Simulation summary

r2SCAN gives ordered Sn0.625Si0.125Ge0.25 (Cm, #8) an energy of mixing from Si3Ge and Sn3Ge in the C2/m structure of 26.53 meV/atom. PET-MAD-S 1.6 (machine-learned potential) predicts that SnSi2Ge (Cm) has an energy of mixing from Si3Ge and Sn3Ge in the C2/m structure of 65.22 meV/atom.